Simulation summary

With PET-OMat-S (machine-learned potential), we obtain for HgZnTe2 (P63mc) an elastic stiffness c44 of 14.75 GPa, a Poisson's ratio (Voigt–Reuss–Hill average) of 0.314, a longitudinal sound speed in the polycrystalline material of 2.996 km/s, a transverse acoustic velocity vT in polycrystalline form of 1.560 km/s and a θD from elastic constants of 161.8 K.

With SevenNet-l3i5 (machine-learned potential), we obtain for ytterbium palladium gold antimonide (Yb₂PdAuSb₂) (P4̄m2) an elastic stiffness c44 of 19.15 GPa, a Poisson's ratio (Voigt–Reuss–Hill average) of 0.362, a longitudinal sound speed in the polycrystalline material of 3.154 km/s, a transverse acoustic velocity vT in polycrystalline form of 1.465 km/s and a θD from elastic constants of 168.2 K.

With MACE-MPA-0 (machine-learned potential), we obtain for intermetallic MgNbCo₄Ga₂ (P4/mmm) an elastic stiffness c44 of 104.7 GPa, a Poisson's ratio (Voigt–Reuss–Hill average) of 0.289, a longitudinal sound speed in the polycrystalline material of 5.571 km/s, a transverse acoustic velocity vT in polycrystalline form of 3.033 km/s and a θD from elastic constants of 429.4 K.

With PET-MAD-S 1.6+D3(BJ) (machine-learned potential), we obtain for Na₂K₂PoTe (P4/nmm) an elastic stiffness c44 of 9.11 GPa, a Poisson's ratio (Voigt–Reuss–Hill average) of 0.267, a longitudinal sound speed in the polycrystalline material of 2.963 km/s, a transverse acoustic velocity vT in polycrystalline form of 1.670 km/s and a θD from elastic constants of 170.0 K.

With PET-OMat-S (machine-learned potential), we obtain for Mo3Al4 (I4/mmm) an elastic stiffness c44 of 105.8 GPa and a Poisson's ratio (Voigt–Reuss–Hill average) of 0.317.

Calculations on zinc titanium chloride (ZnTiCl₆) (R3̄) with PET-MAD-S 1.6 (machine-learned potential) yield an elastic stiffness c44 of 21.47 GPa, a Poisson's ratio (Voigt–Reuss–Hill average) of 0.232, a longitudinal sound speed in the polycrystalline material of 4.465 km/s, a transverse acoustic velocity vT in polycrystalline form of 2.637 km/s and a θD from elastic constants of 311.0 K.

With SevenNet-0 (machine-learned potential), we obtain for Mn5NiCu4 (P3m1) (remark: not the ground state) an elastic stiffness c44 of 53.09 GPa, a Poisson's ratio (Voigt–Reuss–Hill average) of 0.359, a longitudinal sound speed in the polycrystalline material of 5.225 km/s, a transverse acoustic velocity vT in polycrystalline form of 2.447 km/s and a θD from elastic constants of 364.1 K.

With Stillinger-Weber (force field), we obtain for HgCd₇S₇Se (R3m) an elastic stiffness c44 of 34.57 GPa, a Poisson's ratio (Voigt–Reuss–Hill average) of 0.241, a longitudinal sound speed in the polycrystalline material of 4.558 km/s, a transverse acoustic velocity vT in polycrystalline form of 2.662 km/s and a θD from elastic constants of 299.8 K.